transition-state theory on optB88-vdW//r2SCAN+rVV10 run on amorphous SiO2 with 4.1 OH/nm², reaction [C2H3O2]* + Ru(EtCp)2 → EtCp* + [C2H3O2]Ru(EtCp) (Ru(EtCp)2 = bis(ethylcyclopentadienyl)ruthenium) at a full inhibitor layer of acetic acid (bound by AcOH + OH* → C2H3O2* + H2O; 3.4 per nm²), 1.45 nm² periodic slab, gas held at 10 Pa (remark: not checked against measurements; from a constrained structure, not a true saddle; one patch of a glass that a learned potential made; the slab has a lower form; with estimated vibrations) finished: log10 of the surface reaction rate constant relative to the adsorbed state, k in s⁻¹, T = 250 °C = -17.2
transition-state theory on rev-vdW-DF2//r2SCAN+rVV10 run on amorphous HfO2 with 6.7 OH per nm², reaction O-H* + HfCl4 → O-HfCl3* + HCl at a full inhibitor layer of ethanol (bound by EtOH + OH* → C2H5O* + H2O; 5.9 per nm²), less one molecule per cell,, 1.19 nm² cell, gas at 10 Pa (remark: not checked against measurements; one patch of a glass that a learned potential made; with estimated vibrations) finished: log10 of the surface reaction rate constant relative to the adsorbed state, k in s⁻¹, T = 250 °C = 1.2
transition-state theory on optB88-vdW//r2SCAN+rVV10 run on NH2/NH-terminated amorphous Si3N4 (4.3 NH2/nm², 4.3 NH/nm²), reaction OctPO3H2 → C8H18O3P* + H* (by O-H scission, opening one of the surface's Si-N bonds; OctPO3H2 = octylphosphonic acid), 2.33 nm² periodic slab, gas held at 10 Pa (remark: r2SCAN+rVV10 missed its lab check on sticking probabilities; a higher saddle may lie on the way; its edge-sharing tetrahedra may be unusually reactive; one patch of a glass that a learned potential made; the slab has a lower form) finished: log10 of the surface reaction rate constant relative to the adsorbed state, k in s⁻¹, T = 250 °C = 12.1